Computed values

Q: What does DD-PBE0 on HSE06 geometries give for the Cu_{La} defect in hexagonal lanthana (P3̄m1, No. 164) (charge +2, spin 1, about C1 symmetry, nucleus: La with 7 O at 2.29 to 2.70 Å, 2.69 Å from the atom with the most spin) (remark: a lower, rearranged state exists; the isotropic part lacks core polarization)?
A: The isotropic part of the ¹³⁹La hyperfine tensor is -7.77 MHz and the axial component T of the ¹³⁹La A-tensor (A∥ = a_iso + 2T) is 14.6 MHz.

Q: What does dielectric-dependent range-separated hybrid r2SCAN give for As_W defect in a free-standing 2H-WSe₂ monolayer (remark: such values missed their lab check)?
A: The (+/0) defect level above the top of the valence band is 0.41 eV, the (+/0) defect level below the bottom of the conduction band is 2.17 eV, the (+1/0) charge transition level relative to the vacuum level is -5.36 eV, the (0/−) defect level above the top of the valence band is 1.38 eV, the (0/−) defect level below the bottom of the conduction band is 1.19 eV and the (0/-1) charge transition level relative to the vacuum level is -4.38 eV.

Q: What does G0W0@ωB97X-D3(BJ)//ωB97X-D3(BJ) give for gaseous AlCl(NH3) (name: amminechloroaluminium) (remark: not checked against measurements)?
A: The E_B of occupied level 2 (numbered from the HOMO, degenerate levels grouped) is 11.0 eV, the E_B of occupied level 3 (numbered from the HOMO, degenerate levels grouped) is 12.4 eV, the E_B of occupied level 4 (numbered from the HOMO, degenerate levels grouped) is 14.6 eV, the E_B of occupied level 5 (numbered from the HOMO, degenerate levels grouped) is 18.4 eV, the E_B of occupied level 6 (numbered from the HOMO, degenerate levels grouped) is 23.6 eV and the E_B of occupied level 7 (numbered from the HOMO, degenerate levels grouped) is 29.4 eV.

Task: estimate the HSE06 result for a vacancy of Zr in ZrSiO4 (I41/amd) (net spin 0 μB at charge -2 and 1 μB at charge -3) (remark: a lower electronic state was found; one charge is never the lowest (negative U); the carrier changes its orbital on the way; one vibration describes it poorly; such barriers missed their lab check, and real ones can be far lower).
Answer: Marcus barrier for electron capture in charge state -2 0.02 eV, height of the crossing point above the initial-state minimum in the configuration coordinate diagram, hole capture at q = -3 0.10 eV and ΔE_b for h⁺ capture (Marcus), initial charge state -3 0.12 eV

Q: What does HISS give for the Cᵢ defect in m-zirconium dioxide (net spin 0 μB at charge 0 and 1 μB at charge -1, in a metastable form at charge 0) (remark: one charge is never the lowest (negative U); a lower electronic state was found; such values missed their lab check)?
A: The reorganisation energy λ for q = 0, starting at the q = -1 equilibrium geometry is 1.63 eV, the Huang–Rhys factor in charge state 0, starting from the geometry of charge state -1 is 41, the effective mode energy in charge state 0, one-dimensional 0/-1 configuration coordinate is 36 meV, the reorganisation energy λ for q = -1, starting at the q = 0 equilibrium geometry is 1.49 eV, the Huang–Rhys factor in charge state -1, starting from the geometry of charge state 0 is 33 and the effective mode energy in charge state -1, one-dimensional 0/-1 configuration coordinate is 41 meV.

Task: estimate the r2SCAN+rVV10//rev-vdW-DF2 result for Rh(acac)3 adsorbed on Rh(211) precovered with 1.1 acac per nm² (1.78 nm² cell, acac: acetylacetonate) (remark: the same calculation in rev-vdW-DF2 missed its lab check on clean surfaces; the slab's lower magnetic state isn't used).
Answer: adsorption energy (negative values indicate binding) -3.30 eV and change in adsorption energy relative to the clean surface (positive = weaker binding) 0.19 eV

Q: What does GGA-PBEsol give for non-polar orthorhombic (Pbcn) HfO2 with N on 3.12% of the anion sites and compensating vacancies on 1.56% of the O sites (clamped to the polar phase's (111) plane at +2% biaxial strain, in its own lowest orientation, Hf32O61N2 cell) (remark: not checked against measurements)?
A: The shortest lattice parameter of the pseudocubic cell is 5.008 angstrom, the middle pseudocubic lattice parameter is 5.184 angstrom and the pseudocubic long-axis length is 5.504 angstrom.

Task: estimate the rev-vdW-DF2//r2SCAN+rVV10 result for the Al(100) surface carrying 6.3 adsorbed sulfur atoms per nm², with no termination before adsorption (1.27 nm² cell) (remark: a rebuilt layer, which a real surface needn't reach; r2SCAN+rVV10 missed its lab check on level shifts).
Answer: work function (WF) 4.93 eV and shift in work function (ΔΦ) caused by the surface modification 0.49 eV

Q: What does r²SCAN give for a freestanding 2.91 nm thick membrane with (101̄0) surface orientation, made of Al₃Cu₂ (P3̄m1, No. 164) (25 atomic layers, both faces Al-terminated)?
A: The DOS at E_F is 0.259 states/(eV atom).

Q: What does LC-ωPBE-D3(BJ)/SMD//B3LYP-D4 give for hydrolytic cleavage of the silicon–oxygen bond of the SiO₂ model compound Si(OH)₂F-OSi(OH)₃ by H₃O⁺ in aqueous acid (2 further explicit waters, etchant at 1 mol/L, associative path) (remark: this method missed its lab check; the change with temperature is unreliable; probably too high, as the hydronium must stay beside the bond)?
A: The log10 of the Eyring rate constant per bond (s⁻¹) at 80 °C and 1 M etchant is -1.1 and the log10 of the Eyring rate constant per bond (s⁻¹) at 160 °C and 1 M etchant is -0.5.

Task: estimate the rev-vdW-DF2 result for the band of the Al-O stretch of O bonded to Al, C and Ga (mixed with the skeletal bend at O bonded to Al, C and Ga; one mode per cell) at the reacting site after the step O-AlMe(OiPr)* + H2O → O-Al(OH)(OiPr)* + CH4 (earlier: AlMe2(OiPr) monomer binds at O-H and loses Me as CH4) on amorphous InGaZnO₄ slab bearing 6.9 OH per square nanometer of surface (1.2 nm² cell) (remark: not checked against measurements; one small patch, and a learned potential made the glass; the product may have lower forms).
Answer: surface-normal component of the infrared intensity per cell 18 km/mol

Q: What does PBEsol on HSE06 geometries give for W on Hf's site next to Y on Hf's site in HfZrO4 (Pc) (polar orthorhombic phase, Hf and Zr in alternate (001) planes, charge -1, spin 1, about C1 symmetry, nucleus: O with 1 W at 2.10 Å, 2 Zr at 2.17 to 2.25 Å and 1 Hf at 2.23 Å, 2.1 Å from the atom with the most spin)?
A: The isotropic hyperfine parameter a for ¹⁷O is 1.74 MHz, the ¹⁷O anisotropic HFCC A_aniso (A∥ = A_iso + 2A_aniso) is 1.84 MHz, the ¹⁷O quadrupolar coupling constant C_Q is 1.50 MHz and the Voronoi spin population of the atom is 0.066 electrons.

Task: estimate the HSE06 (relaxed in HSE06) result for the F_O defect in a-In-Ga-Zn-O with a cation ratio of In:Ga:Zn = 2:1:2 (at an O site originally bonded to Ga at 1.90 Å, In at 2.04 Å, In at 2.11 Å) (remark: a learned potential made the glass; not checked against measurements; one site in one model; one of its charges may have a lower form).
Answer: (+/−) defect level below the bottom of the conduction band -0.91 eV

Q: What does LDA give for SnS-type Janus monolayer PbSnTe₂ having Sn–Te atoms on the top face and Pb–Te atoms on the bottom face (in a form with no polar shift, on the polar form's lattice) (remark: not checked against measurements; it has no polar well)?
A: The total energy minus that of the polar form is 0.01 meV per 4-atom cell.

Q: What does HSE06 give for Hf on Al's site next to a vacancy of Al in wurtzite AlN (P63mc) (charge -1, spin 1/2, about C1 symmetry, nucleus: Hf with 5 N at 1.93 to 2.54 Å, part of the defect, 4.3 Å from the atom with the most spin) (remark: the isotropic part lacks core polarization)?
A: The ¹⁷⁷Hf HFC principal value A_ii (lowest in magnitude) is -0.08 MHz, the hafnium-177 hyperfine interaction tensor eigenvalue with the middle absolute value is -0.39 MHz and the principal component of A(¹⁷⁷Hf) with the largest absolute value is -0.54 MHz.

Task: estimate the PBEsol on r2SCAN geometries result for the Mo_{Si} defect in ruthenium monosilicide (RuSi) (Pm3̄m, No. 221) (remark: not checked against measurements).
Answer: heat of solution of molybdenum (references: bulk Mo and bulk Si) 2.83 eV